Formula, System, Theory, Result
intermediate in the gas-phase ligand-exchange reaction SnCl2 + AlH(CH3)2 → SnHCl + Al(CH3)2Cl, "spin multiplicity 1, containing both the breaking and the forming bonds", ωB97X-D3(BJ), d(Sn–Cl) for the bond broken by the reaction 2.59 angstrom; Mayer bond order (MBO) of the Sn–Cl bond cleaved during the reaction 0.51; d(Al–H) for the bond broken by the reaction 1.76 angstrom; Mayer bond order (MBO) of the Al–H bond cleaved during the reaction 0.43; r_Sn–H (bond formed during the reaction) 1.94 angstrom; Sn–H Mayer BO (bond made in the reaction) 0.49
pre-reactive complex in the gas-phase reaction of SnCl4 with HN(CH3)2 forming Sn(N(CH3)2)Cl3 and HCl, singlet state, ωB97X-D3(BJ), d(Sn–Cl) for the bond broken by the reaction 2.32 angstrom; Mayer bond order (MBO) of the Sn–Cl bond cleaved during the reaction 0.94; d(H–N) for the bond broken by the reaction 1.02 angstrom; Mayer bond order (MBO) of the H–N bond cleaved during the reaction 0.94; r_Sn–N (bond formed during the reaction) 2.33 angstrom; Sn–N Mayer BO (bond made in the reaction) 0.47
metathesis reaction SnCl2 + BBr3 → SnBrCl + BBr2Cl in the gas phase, -, ωB97X-D3(BJ), Sn–Cl interatomic distance for the bond that reacts in the first reactant 2.35 angstrom; Mayer bond order in reactant 1 of the Sn–Cl bond involved in the reaction 1.01; Hirshfeld charge of Sn in the first reactant 0.49 e; length of the boron–bromine bond that reacts in the second reactant 1.89 angstrom; BO_Mayer(B–Br) of the reacting bond in reactant 2 1.38; net atomic charge of B in the second reactant from Hirshfeld analysis 0.09 e